Calculated properties

Compound	Symmetry	System	Theory	Remark	Result
clean monoclinic HfO2(-111) surface	-	one impact of a neutral 25 eV Br atom, incidence along the normal, b = 1.69 Å to O at the top and b = 0.10 Å to Hf at depth 0.9 Å below the top, aimed 0.1 Å from the highest Hf atom, slab at 0 K	r2SCAN molecular dynamics	the total energy wasn't well conserved; one trajectory, not a mean	peak recoil kinetic energy of any single O atom in the slab 3.67 eV; peak recoil kinetic energy of any single Hf atom in the slab 16.93 eV
orthorhombic silicon carbodiimide nitride	Aea2, no. 41	Ru(Si) defect	hybrid DFT (HSE06)	a further charge may be stable	highest stable charge state 1 e
bixbyite-phase In2O3(111) after hydroxylation, with 3.4 OH/nm² in bridging positions	-	Cl atom (bonded to In of the surface; accepting an H bond from O) of reacted HCl (split into Cl (on In) and H (on O)), surface coverage 0.56 nm⁻²	HSE06 ΔSCF on r2SCAN+rVV10 geometries	not checked against measurements; other products may be lower	Cl 2p3/2 binding energy minus that of Cl bonded to H in gaseous HCl -4.56 eV
hydroxylated w-ZnO(0001) with a bridging OH coverage of 5.6 nm⁻²	-	C atom (in C2H5; bonded to 3 H and C) of reacted AlEt3 (split into C4H10Al (on O) and C2H5 (on Zn)), surface coverage 0.92 nm⁻²	PBEsol ΔSCF on r2SCAN+rVV10 geometries	not checked against measurements; the slab has an unscreened polarization field; other products may be lower	ΔEB(C 1s) relative to C bound to 3 H and C in the free Al(C2H5)3 molecule -2.71 eV
ordinary near-interface O atom in the SiO2/Si(110) system	-	0.6 Å into the amorphous SiO2 from interface 2, total charge +1, reaction: H in a bond of the channel → H on the interface's O	HISS	one path at one site in one model; may include a change elsewhere in the stack; not checked against measurements	forward barrier height 1.55 eV; activation energy for the reverse reaction, Ea,r 1.43 eV; reaction energy 0.12 eV
wurtzite GaN	P63mc	Li on Ga's site next to Sn on Ga's site, in its lowest form at each charge	hybrid DFT (HSE06)	the spin is unsure; not checked against measurements	Ω_rel for q = +1 with EF at the valence-band maximum 9.4 Å^3; relaxation volume in charge state +1 with the Fermi level at the conduction band minimum 15.5 Å^3; rate of change of the formation energy with equibiaxial tensile strain in (001), charge +1, Fermi level at the top of the valence band -208 meV/%; strain derivative of the defect formation energy for uniaxial stress along [100] (tensile strain positive), charge state +1, EF at the VBM, minimum over defect orientations -74 meV/%; max. dE_f/dε over orientations (uniaxial stress ∥ [100], tensile ε > 0, q = +1, EF = E_VBM) -63 meV/%
beta-Si3N4	P63/m	C on Si's site next to Ti on Si's site, charge -3, spin 1/2, about C1 symmetry, nucleus: C with 3 N at 1.43 to 1.51 Å and 1 Si at 1.88 Å, part of the defect, 3.12 Å from the atom with the most spin	hybrid DFT (HSE06)	-	smallest-magnitude principal value of the ¹³C hyperfine tensor 2.02 MHz; ¹³C hyperfine principal value A2 (intermediate in magnitude) 2.17 MHz; largest-magnitude principal value of the ¹³C hyperfine tensor 3.74 MHz; core spin-polarisation contribution to the ¹³C Fermi contact term 0.10 MHz
hydrolysis of the Si-Si bond in SiH(SiH3)2-SiH3 (a cluster model of silicon) in aqueous solution	-	pure water, 6 explicit water molecules added, associative alternative to the lowest pathway identified	LC-ωPBE-D3(BJ)/SMD//B3LYP-D4	this method missed its lab check	free energy of activation ΔG_act (25 °C, max. rise from reactants or any prior minimum) 151.1 kJ mol⁻¹
hexagonal lanthanum oxide	P-3m1, no. 164	(V(O)–V(O)) defect complex, charge +1, spin 1/2, on the O site with 6 La at a mean 2.73 Å and the O site with 4 La at a mean 2.39 Å, about Cs symmetry, nucleus: La with 6 O at 2.33 to 2.74 Å, 6.94 Å from the atom with the most spin	r2SCAN on HSE06 geometries	-	atomic spin population (Voronoi partitioning) 0.109 electrons
amorphous In-Zn oxide (In:Zn = 2:1)	-	O atom (bonded to 4 In at 2.14 to 2.28 Å), defect-free, quenched sample 6	DFT (r2SCAN)	such values missed their lab check; a learned potential made the glass	nuclear quadrupole coupling constant C_Q of ¹⁷O -2.66 MHz; electric field gradient asymmetry parameter 0.40
dissociation of adsorbed Ir(cod)(Cp) into adsorbed Ir(cyclo[CH2CH2CHCHCH2CHCHCH])(Cp) and adsorbed H on Ir(100)	-	cod: 1,5-cyclooctadiene	optB88-vdW//rev-vdW-DF2	this method puts whole depositions too far uphill; an adsorbate's ring lies on the surface, and has nearly left its metal	ΔE of reaction with adsorbates at infinite separation -3.14 eV
C dangling bond (three Si back bonds) near the interface of SiO2 with the polar faces of 4H-SiC	-	0.8 Å into the 4H-SiC from interface 2, the C face, (000-1), of 4H-SiC against SiO2, total charge -1, reaction: C-H + H in a bond of the channel → bare C + H2	HISS	one path at one site in one model; the bonds that change differ from those named; only one step of a longer route, starting from an intermediate; the same calculation in HSE06 missed its lab check	energy of the initial state relative to the neutral dangling bond alone, H2 in the gas and an electron at the conduction edge of 4H-SiC -2.97 eV
α-cristobalite SiO2(101) with a single-silanol density of 4.9 nm⁻²	-	band of the C-H stretch of CH2 bonded to C and N (the lower in wavenumber of 2 such; 3 modes per cell) at the reacting site after the step O-H* + Hf(NEt2)4 → O-Hf(NEt2)3* + HNEt2, cell area 1.6 nm²	DFT-PBEsol	not checked against measurements; the product may have lower forms; rough, from few k-points	IR band intensity per simulation cell (sum over both field directions parallel to the surface) 120 km/mol
neutral aqueous hydrolysis of Si(OSiH3)2F–OSiH3 (a cluster mimicking SiO2) at the Si–O bond	-	+3 explicit H2O, pure H2O, associative	ωB97M-V/SMD//B3LYP-D4	this method missed its lab check	E_elec(TS3, H transfer) − ΣE_elec(isolated reactants) -2.1 kJ mol⁻¹
N in place of O at the 180° domain wall on (010) in polar orthorhombic (Pca21) Hf0.5Zr0.5O2	-	with the tetragonal pattern kept and the polar layers in register, cations ordered in planes that alternate along c, at -2% biaxial strain across the polar axis, charge -1, defect at (0.25, 0.75, 0.25) of the non-polar parent's cell, 3-fold O site, one defect per 53 Å² of wall, wall moving with oxygen staying in its cation tetrahedron	PBEsol on r2SCAN+rVV10 geometries	not checked against measurements; uncorrected for its images' field, which can attract the wall	Ea for the wall step through the defect, easier direction 0.004 eV; maximum cumulative energy rise as the domain wall passes the defect, easier direction 0.600 eV; maximum cumulative energy rise as the domain wall passes the defect, harder direction 0.617 eV
cubic Y2O3	Ia-3	Ge on Y's site next to a vacancy of O, charge +1, on the Y site with 6 O at 2.25 to 2.33 Å, atom: O with 1 Ge at 1.92 Å and 3 Y at 2.34 to 2.41 Å, 1.9 Å from the defect	DFT (r2SCAN)	-	QTAIM atomic charge of O in the ground state -1.42 e; Δq_Bader(O) relative to the pristine bulk 0.05 e
bilayer of GaSe-type In2SeTe (Se-In-In-Te from the bottom) in AbbA CaaC stacking	-	registry given bottom first, anions in caps	DFT (LDA)	not checked against measurements	theoretical band gap Eg 0.79 eV
MFM capacitor at 0 V (ferroelectric: Pca21 Hf0.5Zr0.5O2 (111), both electrodes: Ir (111))	-	6 cation planes thick, ordered alloy, fcc Ir strained to fit the film, abrupt single-domain model, polarization counted from cubic fluorite, with 1/2 O removed and 1/2 F added for each outermost cation at its top interface, polarized away from the top interface, at the interface that the polarization points away from	r2SCAN+rVV10	not checked against measurements	O(film)–Ir(electrode) contacts per unit interface area 4.4 per nm²; d_min(O_film–Ir_electrode) 2.11 angstrom; mean interfacial bond length between film O and electrode Ir 2.18 angstrom; F(film)–Ir(electrode) contacts per unit interface area 2.2 per nm²; d_min(F_film–Ir_electrode) 2.13 angstrom; mean interfacial bond length between film F and electrode Ir 2.13 angstrom
4H-silicon carbide	P63mc, no. 186	Si(i) defect, 4H, charge state +1, S = 1/2, approximately C1 symmetry	hybrid DFT (HSE06)	this charge is never the stable one; probably depends on the cell's size; sensitive to the k-mesh	total spin population on the C atoms 0.26 electrons; total spin population on the Si atoms 0.74 electrons
a-GaZnO (Ga:Zn = 1:5)	-	Zn atom (bonded to 5 O at 1.91 to 2.48 Å), quenched sample no. 3, free of defects	HSE06 on r2SCAN geometries	such values missed their lab check; a learned potential made the glass; the sign means little, as η is near 1	⁶⁷Zn quadrupolar coupling constant C_Q -23.2 MHz
amorphous In-Ga-Zn oxide (In:Ga:Zn = 10:1:1)	-	O atom (bonded to 2 In and 1 Zn; 3.92 Å from the defect) at an O vacancy (charge +2; the missing O was bonded to 4 In; nearest metals In at 2.1 Å, In at 2.2 Å, In at 2.5 Å, In at 2.6 Å and Zn at 3.4 Å)	DFT (r2SCAN)	such values missed their lab check; a learned potential made the glass	nuclear quadrupole coupling constant C_Q of ¹⁷O 4.63 MHz; electric field gradient asymmetry parameter 0.49
wurtzite AlN	P63mc	C on Al's site, net spin 1 μB at charge -2 and 0 μB at charge -3, in a metastable form at charge -2	DFT (r2SCAN)	one charge is never the lowest (negative U); such values missed their lab check	ΔE_rel at q = -2, initial geometry q = -3 0.92 eV; Huang–Rhys factor in charge state -2, starting from the geometry of charge state -3 15; effective phonon energy ħΩ in charge state -2, along the -2/-3 configuration coordinate 55 meV; ΔE_rel at q = -3, initial geometry q = -2 1.00 eV; Huang–Rhys factor in charge state -3, starting from the geometry of charge state -2 15; effective phonon energy ħΩ in charge state -3, along the -2/-3 configuration coordinate 62 meV
substrate-free Hf0.5Zr0.5O2 film 8 cation layers thick, cut parallel to the (201) plane of the antipolar Pbca crystal	-	orientation given in the axes of a 10.0 × 5.2 × 5.1 Å cell, Hf planes alternating with Zr planes, 3 H2O per surface, in-plane cell area 75 Å²	r2SCAN+rVV10	not checked against measurements; sensitive to the arrangement of H	mean cation–O bond length for 3-coordinate O on the lower-vacuum-level side 2.10 angstrom; mean net Bader charge of O with 3 nearest-neighbor cations at the face with the lower E_vac -1.30 e; average bond length of OH bonded to 1 cation on the surface with the lower vacuum level 1.98 angstrom; average Bader charge q(OH) at sites with 1 nearest-neighbour cation on the face of lower vacuum level -0.65 e; average bond length of OH bonded to 2 cations on the surface with the lower vacuum level 2.19 angstrom; mean net charge per OH from Bader analysis (bound to 2 cations, lower-vacuum-level face) -0.70 e
bare Re(0001)	-	reaction WF6 → WF5* + F* (dissociative adsorption), 1.05 nm² cell	r2SCAN+rVV10	the saddle covers only a later part of the step	Bader charge of the reacting Re atom at the transition state 0.14 e; Bader charge of the reacting W atom at the transition state 2.55 e; Bader charge of the reacting F atom at the transition state -0.68 e
B4 Zn0.67Mg0.33O with 4.17% S occupancy of the anion site	-	zero stress, one Zn32Mg16O46S2 SQS supercell, coherent switching path through the planar layered-hexagonal structure	r2SCAN+rVV10	-	average volume per cation in the transition-state structure 22.92 Å^3; c/a ratio at the transition state 1.296; theoretical band gap Eg (at the transition state) 1.82 eV
free-standing (111) slab of monoclinic (P21/c) HfO2 with 6 cation layers	-	Al-doped in the first subsurface cation layer, 2 Al on Hf sites and 1 oxygen vacancy per 49 Å², unpassivated	PBEsol on r2SCAN+rVV10 geometries	the same calculation in r2SCAN+rVV10 missed its lab check	segregation energy E_seg relative to the slab centre (negative = favourable) -0.416 eV per Al
reaction 3 Al(C2H5)3(g) + 1/2 [NiCl2]2(g) → NiAl(s) + 2 Al(C2H5)2Cl(g) + 5/2 C2H4(g) + 5/2 C2H6(g)	-	-	r2SCAN+rVV10//rev-vdW-DF2	this method missed its lab check, putting depositions too far uphill	ΔEel for the reaction -3.93 eV; reaction free energy at 200 °C with each gas at 1 bar -5.92 eV; reaction free energy at 300 °C with each gas at 1 bar -6.31 eV; reaction free energy at 400 °C with each gas at 1 bar -6.69 eV
fluorinated anatase TiO2(001) with 4.7 terminal F/nm², after 2:1 F-for-O substitution at 0.8 O/nm²	-	1.28 nm² surface cell	r2SCAN+rVV10	a rebuilt layer, which a real surface needn't reach; from a provisional projection	pre-modification mean ICOHP of the back bonds to O that survive, at surface Ti that becomes bonded to 1 added F -4.57 eV; average Ti-O back-bond ICOHP after surface modification (unbroken bonds, surface Ti with 1 added F) -4.24 eV
Ti2AlN	P63/mmc	Cd migration by the interstitial mechanism	DFT (r2SCAN)	-	magnetic moment of Cd at the transition state 0 μB; relaxation volume at the saddle point 18.0 Å^3; shortest Cd-Al interatomic distance at the saddle point 2.35 angstrom; shortest Cd-Ti interatomic distance at the saddle point 2.74 angstrom
aqueous conversion of [Ru(C3H2O4)2(H2O)2]²⁻ (octahedral, singlet, ligand bound by 4 carboxyl O) to [Ru(C3H2O4)2(H2O)3]²⁻ (octahedral, singlet, ligand bound by 3 carboxyl O)	-	balanced by liquid water; ligand, in any protonation state: malonate	r2SCAN-D4/SMD//B3LYP-D4 with no outer waters	not checked against measurements	ΔG°(25 °C) 14.8 kJ mol⁻¹
monoclinic (P21/c) HfO2 with Sn on 6.25% of the cation sites	-	clamped to the polar phase's (001) plane at 0% biaxial strain, in its own lowest orientation, one quasi-random Hf30Sn2O64 cell	DFT (r2SCAN)	not checked against measurements	shortest pseudocubic lattice parameter 5.027 angstrom; length of the middle pseudocubic axis 5.255 angstrom; longest pseudocubic lattice parameter 5.275 angstrom
H_i near the a-HfO2/a-SiO2 interface	-	distance to interface 1 = 1.8 Å, in a-HfO2, CN(O) = 1 at q = +1, CN(Hf) = 2 at q = -1, EF - E_VBM(a-HfO2) = 0, μ referenced to H2 molecules	HISS	one site in one model; the H stays a proton, with its electrons on the stack's own atoms; not converged with the cell's size; not checked against measurements	defect formation energy in charge state 0 1.76 eV